| Formula | Space group | System | Theory | Remark | K (= Z*w·ρ, j ∥ jump direction, negative along the electron flow) [μΩ-cm] |
|---|---|---|---|---|---|
| orthorhombic ZrSi₂ (zirconium disilicide) | Cmcm | jump of one matrix silicon atom into an adjacent vacant silicon site, migration path of length 3.48 Å and fractional vector [-0.5, 0.2, 0], initial site Si 4c with closest neighbor Si at 2.39 Å, final site Si 4c with closest neighbor Si at 2.60 Å | LAK + a wind-force scattering model | the same calculation in r2SCAN missed its lab check; the scattering model may not suit this case; the calculated sign isn't robust; its sign is often wrong in transition metals | -7 |
| TaSi2 | P6222 | jump of one host Si atom into a neighboring Si vacancy, 2.55 Å jump with fractional vector 0.32, 0.16, 0.33 | LAK + a wind-force scattering model | the same calculation in r2SCAN missed its lab check; its sign is often wrong in transition metals | -83 |
| cubic Cu (copper) | Fm3̄m | migration of a substitutional Pt impurity atom into a neighboring V_Cu, jump distance 2.53 Å, fractional displacement (0, 0.5, 0.5) | RPBE + a wind-force scattering model | the same calculation in r2SCAN missed its lab check | -214 |
| cubic W (tungsten) | Im3̄m | migration of a substitutional Rh impurity atom into a neighboring V_W, jump distance 2.74 Å, fractional displacement (0.5, 0.5, 0.5) | RPBE + a wind-force scattering model | the same calculation in r2SCAN missed its lab check; its sign is often wrong in transition metals | -391 |
| hexagonal Ru (ruthenium) | P6₃/mmc | migration of a substitutional Hf impurity atom into a neighboring V_Ru, jump distance 2.7 Å, fractional displacement (1, 1, 0) | RPBE + a wind-force scattering model | the same calculation in r2SCAN missed its lab check; its sign is often wrong in transition metals | 60 |
| Ni2Si | Pnma | jump of one host Ni atom into a neighboring Ni vacancy, 2.56 Å jump with fractional vector -0.13, 0, -0.35, from the 4c Ni site whose nearest neighbor is Si at 2.32 Å to the 4c Ni site whose nearest neighbor is Si at 2.29 Å | r²SCAN + a wind-force scattering model | this method missed its lab check; its sign is often wrong in transition metals | -236 |
| orthorhombic RhSi (rhodium silicide) | Pnma | jump of one matrix rhodium atom into an adjacent vacant rhodium site, jump distance 3.09 Å, fractional displacement (0, -1, 0) | PBEsol + a wind-force scattering model | the same calculation in r2SCAN missed its lab check; may be far off, as the crystal has few carriers; its sign is often wrong in transition metals | -125 |
| trigonal Pd₂Al₃ | P3̄m1 | jump of one matrix palladium atom into an adjacent vacant palladium site, jump distance 2.93 Å, fractional displacement (0.33, 0.67, -0.31) | PBEsol + a wind-force scattering model | the same calculation in r2SCAN missed its lab check; its sign is often wrong in transition metals | -279 |